Computed values

| compound | symmetry | theory | remark | result |
|---|---|---|---|---|
| (111)-oriented tetragonal AlMnN₂ surface | I-42d | r2SCAN | - | surface energy 1.82 J/m² |
| triclinic Ga₂PdO₃ | P-1 | r2SCAN | the magnetic order is undecided | largest atomic moment 0.44 μB; magnetisation 0.06 T; size of the spin polarisation at Fermi level 59 %; lead of parallel spins over the best other order 0.0 meV per magnetic atom |